| formula | symmetry | system | theory | remark | result |
|---|---|---|---|---|---|
| YAl3S6 | R3, rhombohedral | Be(Al) | r2SCAN, against HSE06's band edges | - | donor depth below Ec 2.28 eV; defect acceptor level above the valence band edge 0.85 eV |
| Y2Al25N27 | Imm2, orthorhombic | Be(Al) | r2SCAN, against HSE06's band edges | - | donor depth below Ec 3.58 eV; defect acceptor level above the valence band edge 1.26 eV; distance of the deepest charge transition level from the closer band edge 1.26 eV |
| Zr2ON2 | C2/m, monoclinic | H(i) | r2SCAN, against HSE06's band edges | - | donor depth below Ec 0.57 eV; distance of the deepest charge transition level from the closer band edge 0.57 eV; defect acceptor level above the valence band edge 2.32 eV; formation energy of H_i⁺ at the VBM -0.89 eV |
| zinc diphosphate | C2/c, monoclinic | N(O) | r2SCAN, against HSE06's band edges | - | donor depth below Ec 5.14 eV; defect acceptor level above the valence band edge 1.88 eV; depth of the deepest nitrogen defect level 1.88 eV |
| AlTiPN4 | R3, rhombohedral | Fe(Al) | r2SCAN, against HSE06's band edges | - | donor depth below Ec 2.96 eV; defect acceptor level above the valence band edge 2.06 eV; depth of the deepest iron defect level 1.12 eV |
| PbNdMgTaO6 | R3 | N on O's site | r2SCAN, against HSE06's band edges | 4f levels left out | donor depth below Ec 3.47 eV; defect acceptor level above the valence band edge 1.23 eV; depth of the deepest nitrogen defect level 1.23 eV |
| PdPtS2 | P42/m | interstitial H | a hydrogen-like model (on r2SCAN+rVV10's band mass) | a hydrogen-like estimate | donor depth below Ec 0.03 eV; distance of the deepest charge transition level from the closer band edge 0.03 eV |
| YBiAl2O6 | Pmn21 | interstitial Na | r2SCAN, against HSE06's band edges | - | donor depth below Ec 0.85 eV; distance of the deepest charge transition level from the closer band edge 0.85 eV |
| HgZnBe2Te4 | I-4 | interstitial H | r2SCAN+rVV10, against HSE06's band edges | - | donor depth below Ec 1.20 eV; defect acceptor level above the valence band edge 0.93 eV; distance of the deepest charge transition level from the closer band edge 0.93 eV; formation energy of H_i⁺ at the VBM 1.20 eV |
| RbKNaBiTe3 | P213, cubic | H(i) | r2SCAN+rVV10, against HSE06's band edges | - | donor depth below Ec 0.96 eV; defect acceptor level above the valence band edge 1.38 eV; distance of the deepest charge transition level from the closer band edge 0.96 eV |
| antifluorite beryllium carbide | - | H(i) | r2SCAN+rVV10, against HSE06's band edges | - | donor depth below Ec 0.39 eV; defect acceptor level above the valence band edge 1.52 eV; distance of the deepest charge transition level from the closer band edge 0.39 eV; formation energy of H_i⁺ at the VBM 2.14 eV |
| Cu2GaAlTe4 | Pmn21, orthorhombic | H(i) | r2SCAN, against HSE06's band edges | - | donor depth below Ec 0.86 eV; defect acceptor level above the valence band edge 0.38 eV; distance of the deepest charge transition level from the closer band edge 0.38 eV; formation energy of H_i⁺ at the VBM 1.46 eV |
| MgAl2SiN4 | I-42m, tetragonal | Na(i) | a hydrogen-like model (on r2SCAN's band mass) | a hydrogen-like estimate | donor depth below Ec 0.08 eV; distance of the deepest charge transition level from the closer band edge 0.08 eV |
| CaTi(BO3)2 | R-3, rhombohedral | Cu(i) | r2SCAN, against HSE06's band edges | - | donor depth below Ec 0.73 eV; distance of the deepest charge transition level from the closer band edge 1.99 eV |
| aluminium vanadate | P3121, trigonal | H(i) | r2SCAN, against HSE06's band edges | - | donor depth below Ec 1.77 eV; distance of the deepest charge transition level from the closer band edge 1.77 eV; formation energy of H_i⁺ at the VBM relative to H2 gas -2.34 eV |
| Ti3O3N2 | Amm2, orthorhombic | Al(Ti) | r2SCAN, against HSE06's band edges | - | donor depth below Ec 1.55 eV; defect acceptor level above the valence band edge 1.27 eV; distance of the deepest charge transition level from the closer band edge 1.27 eV |
| calcium metatantalate | Pbcn, orthorhombic | H(i) | r2SCAN, against HSE06's band edges | - | donor depth below Ec 1.35 eV; defect acceptor level above the valence band edge 4.64 eV; distance of the deepest charge transition level from the closer band edge 1.35 eV; formation energy of H_i⁺ at the VBM relative to H2 gas -2.52 eV |
| Hg2SbF6 | P-1, triclinic | H(i) | r2SCAN+rVV10, against HSE06's band edges | - | donor depth below Ec 0.26 eV; defect acceptor level above the valence band edge 0.57 eV; distance of the deepest charge transition level from the closer band edge 0.26 eV; formation energy of H_i⁺ at the VBM 0.89 eV |
| ScSiTe3 | R-3, rhombohedral | H(i) | r2SCAN+rVV10, against HSE06's band edges | relaxed again to a volume 8% larger than its try's | donor depth below Ec 0.61 eV; defect acceptor level above the valence band edge 0.71 eV; distance of the deepest charge transition level from the closer band edge 0.61 eV; formation energy of H_i⁺ at the VBM 0.97 eV |
| Al3As5O12 | R3, rhombohedral | N(O) | r2SCAN, against HSE06's band edges | - | donor depth below Ec 4.04 eV; defect acceptor level above the valence band edge 0.96 eV; depth of the deepest nitrogen defect level 0.96 eV |
| δ-uranium(VI) oxide | - | Sb(U) | r2SCAN, against HSE06's band edges | - | donor depth below Ec 2.57 eV; defect acceptor level above the valence band edge 0.68 eV; distance of the deepest charge transition level from the closer band edge 0.68 eV |
| BeCdSn2P4 | I-4, tetragonal | H(i) | r2SCAN, against HSE06's band edges | - | donor depth below Ec 0.55 eV; distance of the deepest charge transition level from the closer band edge 0.55 eV; defect acceptor level above the valence band edge 1.04 eV; formation energy of H_i⁺ at the VBM 0.80 eV |
| W2SeS3 | Pnma | interstitial H | r2SCAN+rVV10, against HSE06's band edges | - | donor depth below Ec 0.39 eV; defect acceptor level above the valence band edge 1.23 eV; distance of the deepest charge transition level from the closer band edge 0.39 eV; formation energy of H_i⁺ at the VBM 1.30 eV |
| CsTlMgSnO4 | R3, rhombohedral | V(O) | r2SCAN, against HSE06's band edges | - | donor depth below Ec 2.73 eV; defect acceptor level above the valence band edge 3.85 eV; distance of the deepest charge transition level from the closer band edge 1.37 eV |